First-principles data

We ran DFT (PBE) on ZnCdPbSn2Se5 (Cm) (remark: doubtful: the gap is so narrow that the bands may be inverted) and found that its CBM effective mass is 0.17 m₀.

We ran DFT (PBEsol) on LiNaCs2SiO4 (P1) and found that its CBM effective mass is 0.42 m₀.

We ran DFT (PBE) on a sheet of 3R-WS2 (R3m) (1 layer) and found that its CBM effective mass is 0.30 m₀.

We ran DFT (PBE) on ZnInAlS4 (R3m) and found that its CBM effective mass is 0.16 m₀.

When Pb2ZrHfO6 (I4/m) is calculated with DFT (PBE), the CBM effective mass is 0.29 m₀.

When potassium rubidium tin oxide (KRbSn2O3) (R-3m) is calculated with PW91, the CBM effective mass is 0.29 m₀.

When Lu2AlScLa4O12 (Cm) is calculated with DFT (PBEsol), the CBM effective mass is 2.40 m₀.

We ran DFT (PBE) on ordered Sn0.25Ge0.75F2 (C2) and found that its CBM effective mass is 0.87 m₀.